Relaxed structures from a DFT study of cleavage through a sheet of Hf on Co sites in the (0001) plane of Co (P63/mmc); 4.78 Hf per nm² or 1 per 4 primitive cells of the plane, neutral cell, cut between atomic planes 1.98 Å apart

They can include metastable forms, forms that only their symmetry keeps from distorting, and reference structures, such as a clean host or a free molecule. Many lattices were held, and may come from another functional. Learned potentials proposed many of the starting structures, and made any amorphous part.

A slab (31 Co and 1 Hf atoms, net moment 47.6 μB), relaxed in PBEsol with the first 8 atoms held:
32
Lattice="4.9146 0 0 2.4573 4.2562 0 0 0 26.4" pbc="T T F"
Co 1.228 0.71 12.203
Co 3.686 0.71 12.203
Co 2.457 2.838 12.203
Co 4.914 2.838 12.203
Co 2.457 1.419 14.188
Co 4.914 1.419 14.188
Co 3.686 3.547 14.188
Co 6.143 3.547 14.188
Co 2.457 1.419 6.299
Co 4.914 1.419 6.299
Co 3.686 3.547 6.3
Co 6.143 3.547 6.299
Co 1.228 0.709 8.226
Co 3.686 0.71 8.227
Co 2.457 2.838 8.226
Co 4.914 2.838 8.226
Co 2.458 1.418 10.235
Co 4.913 1.418 10.235
Co 3.686 3.547 10.235
Co 6.143 3.548 10.235
Co 1.228 0.714 16.17
Co 3.686 0.71 16.155
Co 2.453 2.835 16.17
Co 4.918 2.835 16.17
Co 2.467 1.413 18.15
Co 4.904 1.413 18.15
Co 3.686 3.547 18.139
Co 6.143 3.559 18.15
Co 1.228 0.708 20.066
Co 2.459 2.839 20.066
Co 4.912 2.839 20.066
Hf 3.686 0.71 20.632

A periodic cell of the crystal with a sheet of the guest (Co31Hf, net moment 46.1 μB), relaxed in PBEsol with its height free:
{"group": "P-6m2", "cell": {"a": 4.915, "c": 16.103}, "sites": [["Co", "1c", "1/3", "2/3", 0], ["Co", "2h", "1/3", "2/3", 0.2472], ["Co", "2i", "2/3", "1/3", 0.1227], ["Co", "2i", "2/3", "1/3", 0.3772], ["Co", "3j", 0.3328, 0.1664, 0], ["Co", "3k", 0.3303, 0.1652, 0.5], ["Co", "6n", 0.1628, 0.3257, 0.3669], ["Co", "6n", 0.1664, 0.3329, 0.1232], ["Co", "6n", 0.3356, 0.1678, 0.246], ["Hf", "1d", "1/3", "2/3", 0.5]]}
